| formula | symmetry | case | method | remark | result |
|---|---|---|---|---|---|
| Y4AgAl3 | I4/mmm, no. 139 | - | hybrid DFT (HSE06) | - | lowest ω_opt(Γ) (< 0 if imaginary) 53.57 cm⁻¹ |
| ZnHgSeTe | P3m1 | -1.5% biaxial strain in the (001) plane | Stillinger-Weber (force field) | - | lowest ω_opt(Γ) (< 0 if imaginary) 29.14 cm⁻¹ |
| MnGaGe | P4/nmm, no. 129 | -3.6% biaxial strain parallel to (100) | PET-OMat-S (machine-learned potential) | - | lowest ω_opt(Γ) (< 0 if imaginary) 72.31 cm⁻¹ |
| Hg4SiGe3 | R3m, no. 160 | keeping the Sn4SiGe3 lattice | DFT (PBEsol) | - | lowest ω_opt(Γ) (< 0 if imaginary) 15.50 cm⁻¹ |
| RbNaZnS2 | C2/c | - | DFT (r2SCAN) | - | lowest ω_opt(Γ) (< 0 if imaginary) 39.66 cm⁻¹; mean high-frequency relative permittivity 3.714; orientationally averaged refractive index in the long-wavelength limit 1.927 |
| germanium(IV) oxide (GeO2) | I4_1/amd, no. 141 | - | rigid-ion Morse (force field) | - | lowest ω_opt(Γ) (< 0 if imaginary) 240.2 cm⁻¹ |
| MgVN2 | R-3m, no. 166 | - | DFT (PBEsol) | - | lowest ω_opt(Γ) (< 0 if imaginary) 132.8 cm⁻¹ |
| Zn2Pb2SeS3 | Pm, no. 6 | - | hybrid DFT (HSE06) | - | lowest ω_opt(Γ) (< 0 if imaginary) 43.12 cm⁻¹ |
| ZnTlAlSe3Te | P1, no. 1 | - | DFT (PBEsol) | - | lowest ω_opt(Γ) (< 0 if imaginary) 54.23 cm⁻¹ |
| NbTi2AlB | P4/mmm, no. 123 | keeping the HfTi2AlB lattice | hybrid DFT (HSE06) | - | lowest ω_opt(Γ) (< 0 if imaginary) 151.8 cm⁻¹ |
| Zn5S2SeTe2 | R3m, no. 160 | - | PET-OMat-S (machine-learned potential) | - | lowest ω_opt(Γ) (< 0 if imaginary) 32.68 cm⁻¹; direction-averaged lattice contribution to the thermal conductivity at 300 K 5.541 W/(m·K); basal-plane (⊥ c) lattice thermal conductivity at T = 300 K 6.303 W/(m·K); c-axis component of the lattice thermal conductivity tensor at 300 K 4.016 W/(m·K); orientation-averaged phonon thermal conductivity at 300 K for isotopically pure material 5.695 W/(m·K) |
| Nb3CrMo4 | P4/mmm | - | DFT (r2SCAN) | - | lowest ω_opt(Γ) (< 0 if imaginary) 61.64 cm⁻¹ |
| wolframite indium orthotantalate | P2/c, no. 13 | - | HSE12s | - | lowest ω_opt(Γ) (< 0 if imaginary) 114.1 cm⁻¹ |
| Cu2HgSnS2Se2 | Fmm2, no. 42 | - | DFT (r2SCAN) | - | lowest ω_opt(Γ) (< 0 if imaginary) 36.50 cm⁻¹; direction-averaged lattice contribution to the thermal conductivity at 300 K 1.768 W/(m·K); orientation-averaged phonon thermal conductivity at 300 K for isotopically pure material 1.777 W/(m·K) |
| Mg2SnGeSe6 | R3, no. 146 | - | DFT (PBEsol) | - | lowest ω_opt(Γ) (< 0 if imaginary) 63.76 cm⁻¹ |
| LiMoOsAl | F-43m, no. 216 | +2.4% biaxial strain parallel to (001) | PET-OMat-S (machine-learned potential) | - | lowest ω_opt(Γ) (< 0 if imaginary) 164.3 cm⁻¹ |
| Cu2SnSiO6 | Pmm2 | - | rVV10 | not the ground state | lowest ω_opt(Γ) (< 0 if imaginary) 32.22 cm⁻¹ |
| Cd3PBr2Cl | Pm, no. 6 | - | DFT (r2SCAN) | - | lowest ω_opt(Γ) (< 0 if imaginary) 24.54 cm⁻¹; mean high-frequency relative permittivity 4.198; orientationally averaged refractive index in the long-wavelength limit 2.049 |
| MnHfO3 | R-3, no. 148 | keeping the MnPtO3 lattice | DFT (PBEsol) | - | lowest ω_opt(Γ) (< 0 if imaginary) 122.7 cm⁻¹ |
| Rb2NaP | P6_3/mmc, no. 194 | -1.5% biaxial strain parallel to (0001) | DFT (PBEsol) | - | lowest ω_opt(Γ) (< 0 if imaginary) 49.18 cm⁻¹ |
| CdZnIn4O8 | R3m, no. 160 | +1.6% biaxial strain parallel to (0001) | hybrid DFT (HSE06) | - | lowest ω_opt(Γ) (< 0 if imaginary) 75.76 cm⁻¹ |
| V2PdN | R-3m | - | PET-OMat-S (machine-learned potential) | - | lowest ω_opt(Γ) (< 0 if imaginary) 74.59 cm⁻¹ |
| MnP-type vanadium(II) sulfide | - | sheared by +2.25% between the [001] and [100] axes | DFT (PBEsol) | - | lowest ω_opt(Γ) (< 0 if imaginary) 131.5 cm⁻¹ |
| BaFe2PAs | I4mm, no. 107 | uniaxially strained by -1.5% along [100] | DFT (r2SCAN) | - | lowest ω_opt(Γ) (< 0 if imaginary) 95.68 cm⁻¹ |